compound  space group  case  theory  remark  result  experiment
hcp elemental ruthenium  P6$_3$/mmc, No. 194  -  DFT-PBE  -  wavenumber of the lowest-lying optical phonon at the Brillouin zone centre (negative if imaginary) 194.4 cm⁻¹  -
diantimony tritelluride  -  2D form  PET-OMAD-S (machine-learned potential)  -  wavenumber of the lowest-lying optical phonon at the Brillouin zone centre (negative if imaginary) 45.42 cm⁻¹  -
BST 50/50  P4/mmm, No. 123  -  rigid-ion Morse (force field)  -  wavenumber of the lowest-lying optical phonon at the Brillouin zone centre (negative if imaginary) 113.4 cm⁻¹  -
Ga$_5$InP$_6$  Cm, No. 8  -  GFN1-xTB (tight binding)  -  wavenumber of the lowest-lying optical phonon at the Brillouin zone centre (negative if imaginary) 56.60 cm⁻¹  -
cobalt distannide  I4/mcm, No. 140  (001) plane strained biaxially by -1.5%  DFT-PBEsol  -  wavenumber of the lowest-lying optical phonon at the Brillouin zone centre (negative if imaginary) 105.6 cm⁻¹  -
Ca$_2$SrF$_6$  I4/mmm, No. 139  (001) plane strained biaxially by +2%  r2SCAN+D3(BJ)  -  wavenumber of the lowest-lying optical phonon at the Brillouin zone centre (negative if imaginary) 99.28 cm⁻¹; average high-frequency dielectric constant 2.172; zero-frequency electronic refractive index (directional average) 1.474; optical anisotropy Δn (n$_e$ − n$_o$) -0.009  -
dipotassium triselenide  Cmc2$_1$, No. 36  -3% equibiaxial strain in (010), other strain components zero  DFT (LDA)  -  wavenumber of the lowest-lying optical phonon at the Brillouin zone centre (negative if imaginary) 65.09 cm⁻¹  -
AlInO$_3$  -  2D form, using the GaAlO$_3$ cell parameters  DFT-PBEsol  -  wavenumber of the lowest-lying optical phonon at the Brillouin zone centre (negative if imaginary) -39.77 cm⁻¹  -
ZnHg  P4/mmm, No. 123  -  PET-MAD-S 1.6 (machine-learned potential)  -  wavenumber of the lowest-lying optical phonon at the Brillouin zone centre (negative if imaginary) 54.04 cm⁻¹  -
titanium disulphide  P$\bar{3}$m1, No. 164  (0001) plane strained biaxially by +1.5%  GFN1-xTB (tight binding)  doubtful: it relaxed to a cell whose proportions differ from the given one's by over 8%  wavenumber of the lowest-lying optical phonon at the Brillouin zone centre (negative if imaginary) 215.3 cm⁻¹  -
InSc$_2$N$_3$  P$\bar{3}$m1, No. 164  using the Sc$_2$GaN$_3$ cell parameters  DFT-PBEsol  -  wavenumber of the lowest-lying optical phonon at the Brillouin zone centre (negative if imaginary) 152.8 cm⁻¹; average high-frequency dielectric constant 9.293; zero-frequency electronic refractive index (directional average) 3.049  -
Fe$_2$YLaO$_6$  P4/mmm, No. 123  -  PET-OMat-S (machine-learned potential)  -  wavenumber of the lowest-lying optical phonon at the Brillouin zone centre (negative if imaginary) -253.8 cm⁻¹  -
SnSrO$_2$  P4mm, No. 99  -  r2SCAN+rVV10  -  wavenumber of the lowest-lying optical phonon at the Brillouin zone centre (negative if imaginary) 148.8 cm⁻¹  -
AlW2  Fmmm  -  MACE-MPA-0 (machine-learned potential)  -  wavenumber of the lowest-lying optical phonon at the Brillouin zone centre (negative if imaginary) 59.49 cm⁻¹  -
NaCl-type barium monosulfide  -  +2% [110] uniaxial strain, lateral dimensions fixed  AM05  -  wavenumber of the lowest-lying optical phonon at the Brillouin zone centre (negative if imaginary) 137.4 cm⁻¹  -
Li$_2$CsSb  Fm$\bar{3}$m, No. 225  -  DFT-PBEsol  -  wavenumber of the lowest-lying optical phonon at the Brillouin zone centre (negative if imaginary) 68.42 cm⁻¹  -
Bi2O2Se  I4/mmm  +4.5% uniaxial strain along [001]  MS2  -  wavenumber of the lowest-lying optical phonon at the Brillouin zone centre (negative if imaginary) 25.55 cm⁻¹  -
Ni$_8$CoFe$_3$  Pmmm, No. 47  -  MACE-MPA-0 (machine-learned potential)  -  wavenumber of the lowest-lying optical phonon at the Brillouin zone centre (negative if imaginary) 110.8 cm⁻¹  -
V$_3$TaC$_4$  Pm$\bar{3}$m, No. 221  -  DFT-r2SCAN  -  wavenumber of the lowest-lying optical phonon at the Brillouin zone centre (negative if imaginary) 190.9 cm⁻¹  -
SnGa$_8$GeO$_{16}$  P$\bar{1}$, No. 2  -  GFN1-xTB (tight binding)  -  wavenumber of the lowest-lying optical phonon at the Brillouin zone centre (negative if imaginary) 71.82 cm⁻¹  -
CeOSe  F$\bar{4}$3m, No. 216  -  SevenNet-0 (machine-learned potential)  -  wavenumber of the lowest-lying optical phonon at the Brillouin zone centre (negative if imaginary) -138.5 cm⁻¹  -
tungsten silicide  P4/mmm, No. 123  -  DFT-PBEsol  -  wavenumber of the lowest-lying optical phonon at the Brillouin zone centre (negative if imaginary) 206.9 cm⁻¹  -
O3-NaScO2  R-3m  -  DFT-PBE  -  wavenumber of the lowest-lying optical phonon at the Brillouin zone centre (negative if imaginary) 159.2 cm⁻¹  -
Sr3ZrSn2O9  Pmm2  -  DFT-r2SCAN  doubtful  wavenumber of the lowest-lying optical phonon at the Brillouin zone centre (negative if imaginary) 42.90 cm⁻¹  -
Pt$_2$CoFe  Cmmm, No. 65  -  EAM (force field)  -  wavenumber of the lowest-lying optical phonon at the Brillouin zone centre (negative if imaginary) 48.81 cm⁻¹  -
PbSiCSn  P3m1, No. 156  -  PET-OMat-S (machine-learned potential)  -  wavenumber of the lowest-lying optical phonon at the Brillouin zone centre (negative if imaginary) 19.61 cm⁻¹  -
ZnCoO$_2$  P$\bar{6}$m2, No. 187  -  vdW-DF-cx  -  wavenumber of the lowest-lying optical phonon at the Brillouin zone centre (negative if imaginary) 45.01 cm⁻¹  -
H$_4$MgZnO$_4$  C2/m, No. 12  -  PBE+D3(BJ)  -  wavenumber of the lowest-lying optical phonon at the Brillouin zone centre (negative if imaginary) 142.3 cm⁻¹  -
Ti$_2$PbSrO$_6$  Pmm2, No. 25  (100) plane strained biaxially by +1.6%  DFT-PBEsol  -  wavenumber of the lowest-lying optical phonon at the Brillouin zone centre (negative if imaginary) 27.95 cm⁻¹; average high-frequency dielectric constant 6.506; zero-frequency electronic refractive index (directional average) 2.551  Pb0.5Sr0.5TiO3 (alloy): refractive index = 2.27 (film, at 532 nm)
GeSn2SiO8  Cmm2  -  MACE-MPA-0 (machine-learned potential)  -  wavenumber of the lowest-lying optical phonon at the Brillouin zone centre (negative if imaginary) 145.0 cm⁻¹  -
ZnPtZr$_2$  P4mm, No. 99  -  MACE-MPA-0 (machine-learned potential)  -  wavenumber of the lowest-lying optical phonon at the Brillouin zone centre (negative if imaginary) 91.16 cm⁻¹  -
B11 ZrAg  P4/nmm  -1.5% biaxial strain in the (100) plane  DFT (LDA)  -  wavenumber of the lowest-lying optical phonon at the Brillouin zone centre (negative if imaginary) 132.0 cm⁻¹  -